First-principles data

| compound | case | functional | remark | Arrhenius E_a for molecular desorption at 250 °C [eV] | log10[k_des,mol (s⁻¹)] at 150 °C | log10[k_des,mol (s⁻¹)] at 250 °C | log10[k_des,mol (s⁻¹)] at 350 °C | log10[k_des,mol (s⁻¹)] at 450 °C |
|---|---|---|---|---|---|---|---|---|
| amorphous Si2N2O functionalized with NH2 at 1.7/nm², OH at 3.4/nm² and NH at 3.4/nm² | methoxo(methyl)bis(methylcyclopentadienyl)hafnium adsorbed, surface cell area 1.18 nm² | transition-state theory on HSE06-D3(BJ)//r2SCAN+rVV10 | not checked against measurements; one patch of a glass that a learned potential made; the slab has a lower form | 1.17 | 4.8 | 7.5 | 9.3 | 10.6 |